DFT results

Formula & System & Functional & Remark & Result \\
\hline
two-atom system of uncharged Be and Si in free space & energies in the center-of-mass system, classical scattering by the repulsive branch of the lowest state identified & scalar-relativistic PBE0 & not checked against measurements & momentum-transfer cross section (at 100 eV) 1.58 Å²; momentum-transfer cross section (at 300 eV) 0.756 Å²; momentum-transfer cross section (at 1000 eV) 0.285 Å²; momentum-transfer cross section (at 3000 eV) 0.0900 Å² \\
gas-phase dissociative ionization e⁻ + Ta(NtBu)(NEt2) → Ta(NEt2) + NtBu⁺ (rearranged) + 2 e⁻ & - & ωB97M-V//ωB97X-D3(BJ) & not checked against measurements & thermochemical threshold energy at 0 K 11.83 eV \\
gaseous Si(CH2SiMe3)F3 & name: trifluoro(trimethylsilylmethyl)silane & PBE0-D3(BJ)//ωB97X-D3(BJ) & this method's mean absolute error is over its lab check's limit; the ion is at best metastable; a dipole-bound anion wouldn't show in this basis & adiabatic electron affinity -0.73 eV \\
amorphous SiO$_2$ with 4.1 OH/nm² & reaction O-H* + EtI → O-C2H5* + HI (EtI = iodoethane), surface cell area 1.45 nm², p = 10 Pa & transition-state theory on optB88-vdW//r²SCAN+rVV10 & r2SCAN+rVV10 missed its lab check on sticking probabilities; one patch of a glass that a learned potential made; the slab has a lower form & Arrhenius activation energy of the reaction from the adsorbed state (250 °C) 1.92 eV; log10 of the rate constant of the reaction from the adsorbed state in s⁻¹ (250 °C) -5.6; log10 of the reverse rate constant in s⁻¹ (250 °C) -0.2; log10 of the reaction probability per collision (250 °C) -14.0 \\
H in a subsurface interstitial site of stepped Ir(211) & 7 H adatoms per cell (9.6 nm⁻²), the most weakly bound one moved to its preferred subsurface site no deeper than 2.15 Å while the rest remain adsorbed & rev-vdW-DF2 & this method missed its lab check on pure metals & energy relative to H on the surface 1.36 eV \\
ZrO$_2$:Al,Sc (P21/c monoclinic), Al on 3.12% and Sc on 3.12% of cation sites, compensating vacancies on 1.56% of O sites & fully relaxed, single Zr$_{30}$AlScO$_{63}$ SQS & r²SCAN+rVV10 & not checked against measurements & energy relative to the polar Pca21 phase -33.4 meV per formula unit \\
single sulfur solute atom on a substitutional site 4.6 Å below the (100) surface of molybdenum & - & r²SCAN+rVV10 on rescaled rev-vdW-DF2 geometries & the same calculation in rev-vdW-DF2 missed its lab check on pure metals & substitution energy (S taken from gaseous H2S minus H2, Mo returned to solid Mo) 1.91 eV \\
gas-phase reaction WCl6 → WCl5 + Cl & - & a collision-limit estimate on r²SCAN-D4//PBE0-D3(BJ) & not checked against measurements; spin-orbit coupling is treated only roughly & log10 of an upper bound on the high-pressure rate constant in s⁻¹ (200 °C) -8.6; log10 of an upper bound on the high-pressure rate constant in s⁻¹ (300 °C) -4.0; log10 of an upper bound on the high-pressure rate constant in s⁻¹ (400 °C) -0.8 \\